ordered HgSe₀.₈Te₀.₂ (space group R3m) | PBEsol | heat of formation: -0.19 eV/atom
ordered Zn₀.₅Hg₀.₅S (space group P3m1) | SevenNet-l3i5+D3(BJ) (machine-learned potential) | heat of formation: -0.50 eV/atom
Pt₅Tl (space group Cmmm) | LDA | heat of formation: -0.01 eV/atom
La6InAgZn4 (space group I4/mmm) | r2SCAN+SOC | heat of formation: -0.37 eV/atom
Cd6S3Se2Te (space group R3m) | r2SCAN | heat of formation: -0.74 eV/atom
Al₂Cd₂S₂Se₃ (space group P-3m1) | rVV10 | heat of formation: -0.80 eV/atom
GeYZn₂ (space group Amm2) | HSE06 (remark: doubtful: it includes the strain energy of another functional's geometry) | heat of formation: -0.44 eV/atom
AgIn₂LiS₄ (space group I-4) | PBEsol | heat of formation: -0.70 eV/atom